DFT results

| formula | space group | case | theory | remark | theoretical band gap [eV] | measured |
|---|---|---|---|---|---|---|
| Ta2N (tantalum heminitride) | P4/nmm, tetragonal | - | r2SCAN meta-GGA | - | 0.00 | Ta2N (phase not stated): band gap = 0 eV (metallic, no gap) |
| Ag2BiSbSe4 | I-4m2, tetragonal | - | HSE06 with spin-orbit coupling | - | 0.00 | - |
| MgZr3C2 | P63/mmc, hexagonal | - | r2SCAN meta-GGA | - | 0.00 | - |
| garnet-type Li3Nd3W2O12 | - | - | HSE06 hybrid DFT | 4f levels left out | 4.80 | - |
| KZnP | P63/mmc, hexagonal | - | HSE06 hybrid DFT | - | 1.77 | - |
| Tc3Co | P63/mmc | - | r2SCAN meta-GGA | - | 0.00 | - |
| SrPd2Tl2 | Pnma, orthorhombic | - | HSE06 hybrid DFT | - | 0.00 | - |
| KPd3Te4 | Fmm2, orthorhombic | - | r2SCAN+rVV10 | - | 0.00 | - |
| CsBSe3 | P21/c, monoclinic | - | r2SCAN+rVV10 | - | 1.96 | - |
| Al7RhTi8N16 | P-1, triclinic | - | r2SCAN meta-GGA | - | 0.00 | - |
| Cd2GeSiP4 | I-4 | - | DD-r2SCANH with spin-orbit coupling | - | 2.11 | - |
| CuSi8As8S7 | P1 | - | r2SCAN+rVV10 | - | 0.00 | - |
| LuPb2 | I4/mmm, tetragonal | - | r2SCAN meta-GGA | - | 0.00 | - |
| MnGe15Te8Se8 | P1, triclinic | - | HSE06 hybrid DFT | - | 0.90 | - |
| Li3FeHP2O8 | P-1, triclinic | - | r2SCAN+U | - | 3.65 | - |
| tetragonal scheelite bismuth vanadium tetraoxide | I41/a, tetragonal | - | r2SCAN meta-GGA | - | 2.43 | - |
| Tl2Cu2Hf3Se8 | C2/m, monoclinic | - | HSE06 hybrid DFT | - | 1.31 | - |
| Ca3MgTe4 | P4/mmm, tetragonal | - | HSE06 hybrid DFT | - | 2.09 | - |
| La12Ga20O47Se | P1, triclinic | - | HSE06 hybrid DFT | - | 3.56 | - |
| Ni25Si9N | P3, trigonal | NM calculation | r2SCAN meta-GGA | - | 0.00 | - |
| LiNbO2 | P63/mmc | - | evGW0 | - | 2.54 | - |
| Cd2Ta2O7 | Fd-3m | - | HSE06 hybrid DFT | - | 3.64 | band gap = 3.35 eV |
| Ti8ON7 | Fm-3m, cubic | - | r2SCAN+rVV10 | - | 0.00 | - |
| MnAu3(BrO3)6 | P-1, triclinic | - | HSE06 hybrid DFT | - | 1.43 | - |
| Zn3N4Te | Pmn21, orthorhombic | - | r2SCAN meta-GGA | - | 0.84 | - |
| InS2 | C2/m, monoclinic | - | r2SCAN+rVV10 | - | 1.10 | - |
| BiCu4Rh3(SO4)8 | C2/m, monoclinic | - | HSE06 hybrid DFT | - | 1.73 | - |
| Ca27(SO)(O2)26 | I4mm, tetragonal | - | r2SCAN meta-GGA | - | 2.99 | - |
| RbNaCdO2 | C2/c, monoclinic | - | HSE06 hybrid DFT | - | 2.63 | - |
| P4S6 (tetraphosphorus hexasulfide) | P21/m, monoclinic | - | HSE06 hybrid DFT | - | 2.87 | - |
| Ag16Ga7AlB8S32 | I-4, tetragonal | - | r2SCANh | - | 2.86 | - |
| Ge3Te2Se | P-3m1 | - | evGW0 | - | 0.40 | - |